First-principles data

| crystal | symmetry | observed | method | formation energy [eV/atom] |
|---|---|---|---|---|
| Bi5Ag3I12 | R3, No. 146 | - | DFT-r2SCAN | -0.39 |
| NaScO2 | I41/amd | - | DFT-r2SCAN | -3.04 |
| Li2SiO3 | Aem2 | Li2SiO3 (Cmc21): formation enthalpy = -1648.1 kJ/mol (298 K) | DFT-PBEsol | -2.57 |
| CoBrCl | P2221, No. 17 | - | r²SCAN+rVV10 | -0.80 |